Calculated properties

According to HSE06, MoCrF6 in R-3 has a maximum absolute local magnetic moment on Cr (atomic-sphere integration) of 2.40 Bohr magnetons and a maximum absolute local magnetic moment on Mo (atomic-sphere integration) of 1.76 Bohr magnetons.